| Crystal | Symmetry | System | Theory | Remark | Result |
|---|---|---|---|---|---|
| Ti₂Ge | P4/nmm | point defect Vac_Ti× (8-fold site), 24-atom cell, Ti-rich | r2SCAN | - | formation energy 1.51 eV |
| Ga₄PAs₂Sb | P-42m | point defect Oᵢ×, 32-atom cell, from the pure elements | r2SCAN+D3(BJ)-ATM | doubtful: it includes the strain energy of another functional's geometry | formation energy -1.83 eV |
| Ta3CrC4 | P4/mmm | Fe substituting for Cr, 1 in 4 | HSE06 | doubtful: it includes the strain energy of another functional's geometry | substitution energy 1.44 eV |
| Sr₃SiO₅ | P4/ncc | point defect Se_O (5-fold site), 1 in 20 | LDA | - | calculated widest gap near the Fermi level 3.225 eV; calculated gap between filled and empty levels 3.225 eV |
| Sc₉Ni₃PtAu₅ | Cm | close pair | MS1 | doubtful: the cells may differ in a second way, such as a distortion that only some of them made, so their differences needn't come from the stated change | density of states within about 0.4 eV of the Fermi level 0.626 states/eV per atom |
| La₃Zn₂Ga | Cmmm | point defect Vac_Ga×, 24-atom cell, from the pure elements | r2SCAN+SOC | doubtful: it includes the strain energy of another functional's geometry | formation energy 1.48 eV |
| PtFeO₂ | - | (11-20) slab, about 8 Å thick (on the ordered crystal's own axes), with Ni for the outermost Fe | vdW-DF2 | - | work function 4.76 eV |
| GaSb | R-3m | (0001) surface, 14.2 Å film | r2SCAN | - | surface energy 0.72 J/m2 |
| Ca₃Zn | Pnma | (100) surface plane, 11.8 Å film | PBEsol | - | work function 2.78 eV |
| Ba₈Sr₆Ir | R-3 | (0001) surface plane, 14.1 Å film | mBEEF | - | density of states within about 0.2 eV of the Fermi level 1.242 states/eV per atom |
| 2H-NbS₂ | P6₃/mmc | point defect Se_Nb, 1 in 8 | HSE06+D3(BJ) | doubtful: the cells may differ in a second way, such as a distortion that only some of them made, so their differences needn't come from the stated change | density of states within about 0.4 eV of the Fermi level 0.378 states/eV per atom |
| CrMnAl₂ | - | (110) slab, about 10 Å thick, with Ga for the outermost Al | WC | doubtful | work function 4.43 eV |